Simulation summary

r²SCAN gives Al₈C₃N₄ (R3̄m) an electronic DOS in a window of about ±0.4 eV centered on the Fermi energy of 0.086 states/eV per atom.
r2SCAN+D3(BJ)-ATM predicts that Ca₂IrRhGa (C2) has an electronic DOS in a window of about ±0.4 eV centered on the Fermi energy of 0.421 states/eV per atom.
GAM predicts that Au substituting for Cu (next to 5 In and 9 Ni) in Ni5Cu3In4 (P3m1) (1 in 9) has an electronic DOS in a window of about ±0.4 eV centered on the Fermi energy of 0.571 states/eV per atom.
LDA predicts that A15 Nb₃Pt (remark: doubtful: the average over energy may be far from the value at the Fermi level itself, and can even change the other way) has an electronic DOS in a window of about ±0.4 eV centered on the Fermi energy of 1.116 states/eV per atom.
rev-vdW-DF2 gives substitutional yttrium on the scandium site (Y_{Sc}) (5-fold site) in Sc₈Ru₂Al (Cm) (substitution level 1/24) an electronic DOS in a window of about ±0.4 eV centered on the Fermi energy of 0.882 states/eV per atom.
PBEsol predicts that substitutional tin on the gallium site (Sn_{Ga}) (site 4 of 6) in Ga₃AlN₃As (Pm) (substitution level 1/12) has an electronic DOS in a window of about ±0.4 eV centered on the Fermi energy of 0.055 states/eV per atom.
r2SCAN+D3(BJ) predicts that a neutral indium vacancy (V_{In}) in Zr₆RuIn (R3̄) (cell size N_atoms = 32) has an electronic DOS in a window of about ±0.4 eV centered on the Fermi energy of 0.951 states/eV per atom.
LDA predicts that Sc₈Hf₂Zr (P1̄) has an electronic DOS in a window of about ±0.4 eV centered on the Fermi energy of 1.607 states/eV per atom.
optB88-vdW gives substitutional gallium on the platinum site (Ga_{Pt}) (10-fold site) in Pt₈Al₂₁ (I4₁/a) (substitution level 1/16) an electronic DOS in a window of about ±0.4 eV centered on the Fermi energy of 0.224 states/eV per atom.
AM05 predicts that Li₃Tl (Fm3̄m) has an electronic DOS in a window of about ±0.4 eV centered on the Fermi energy of 0.393 states/eV per atom.
PBEsol gives a neutral silicon vacancy (V_{Si}) (site 2 of 4) in Sr₄Zn₂AlSi₅ (P6̄m2) (cell size N_atoms = 36) an electronic DOS in a window of about ±0.4 eV centered on the Fermi energy of 0.360 states/eV per atom.
HSEsol gives a neutral molybdenum self-interstitial (Moᵢ) in NbMo₃S₇Se (Pm) (cell size N_atoms = 24) (remark: doubtful: the cells may differ in a second way, such as a distortion that only some of them made, so their differences needn't come from the stated change) an electronic DOS in a window of about ±0.4 eV centered on the Fermi energy of 0.079 states/eV per atom.
HSE06 gives a neutral iridium vacancy (V_{Ir}) (site 1 of 2) in Mg₂Ir₃Zn₃ (Amm2) (cell size N_atoms = 24) an electronic DOS in a window of about ±0.4 eV centered on the Fermi energy of 0.294 states/eV per atom.
WC predicts that substitutional rhodium on the cobalt site (Rh_{Co}) (12-fold site) in CrCo₅As (P4/mmm) (substitution level 1/20) (remark: doubtful) has an electronic DOS in a window of about ±0.4 eV centered on the Fermi energy of 1.092 states/eV per atom, a spin polarization around the Fermi energy of -49.35 %, a total magnetic moment per cell of 6.078 μB and a largest atomic spin magnetic moment of 1.401 μB.
HSE06 predicts that Au₅Ag₅Al₂ (C2/m) has an electronic DOS in a window of about ±0.4 eV centered on the Fermi energy of 0.251 states/eV per atom.
PBEsol predicts that a neutral cobalt vacancy (V_{Co}) (site 2 of 4) in ordered Ta₀.₂₅Nb₀.₇₅Co₂ (P3m1) (cell size N_atoms = 36) has an electronic DOS in a window of about ±0.4 eV centered on the Fermi energy of 1.417 states/eV per atom, a spin polarization around the Fermi energy of -6.20 %, a total magnetic moment per cell of 4.367 μB and a largest atomic spin magnetic moment of 0.686 μB.
SOGGA gives Ag substituting for Ru (site 1 of 2) in Ru3Rh2CoAl6 (C2/m) (1 in 6) an electronic DOS in a window of about ±0.4 eV centered on the Fermi energy of 0.276 states/eV per atom.
TASK gives S substituting for Se (5-fold site) in CaY6Se8 (Fm-3m) (6.25% S) (remark: doubtful) an electronic DOS in a window of about ±0.4 eV centered on the Fermi energy of 0.287 states/eV per atom.
r2SCAN+SOC gives substitutional mercury on the gallium site (Hg_{Ga}) (site 1 of 3) in Sr₂Au₃CuGa₄ (C222) (substitution level 1/12) an electronic DOS in a window of about ±0.4 eV centered on the Fermi energy of 0.412 states/eV per atom.
SCAN+rVV10 predicts that substitutional yttrium on the calcium site (Y_{Ca}) in CaSc₂Pt₃ (P4/mmm) (substitution level 1/4) has an electronic DOS in a window of about ±0.4 eV centered on the Fermi energy of 0.478 states/eV per atom.
optB86b-vdW gives Ti substituting for Zr in Hf2ZrIrAu2Al3 (Amm2) (1 in 4) an electronic DOS in a window of about ±0.4 eV centered on the Fermi energy of 0.572 states/eV per atom.
r2SCAN+rVV10 predicts that substitutional lead on the platinum site (Pb_{Pt}) in L1₁-ordered PtCu (substitution level 1/16) has an electronic DOS in a window of about ±0.4 eV centered on the Fermi energy of 0.465 states/eV per atom.
r²SCAN gives a neutral lanthanum-on-palladium antisite (La_{Pd}) in LaPdZnGe₂ (I4̄m2) (cell size N_atoms = 25) (remark: doubtful: the average over energy may be far from the value at the Fermi level itself, and can even change the other way) an electronic DOS in a window of about ±0.4 eV centered on the Fermi energy of 0.319 states/eV per atom.
PBEsol gives a neutral Cl vacancy (next to 1 Cu and 1 Pd) in Cs2PdCuCl6 (I4/mmm) (30-atom cell) an electronic DOS in a window of about ±0.4 eV centered on the Fermi energy of 0.238 states/eV per atom.